Simulation summary

Task: estimate the HISS result for C on Si's site near the interface of nitrided SiO2 on the polar faces of 4H-SiC (interface 1 of nitrided SiO₂ on Si-face 4H-SiC (0001), 0.7 Å into the 4H-SiC) (remark: one site in one model; one charge is only metastable; the same calculation in HSE06 missed its lab check).
Answer: thermodynamic transition level ε(+2/+1) relative to the 4H-SiC valence band maximum -0.45 eV